formula & symmetry & system & functional & remark & semilocal ionization energy [eV] & semilocal electron affinity χ = E_vac − E_C [eV] \\
\hline
tetragonal Ga2SiTe & I-42d, #122 & (101)-oriented surface & r2SCAN+D3 & - & 4.73 & 3.65 \\
Cd2Ta2O7 & Fd-3m & (110) surface, against: water & r2SCAN+rVV10 & a learned potential puts a cut that couldn't be used 0.35 J/m² lower & 5.27 & 2.66 \\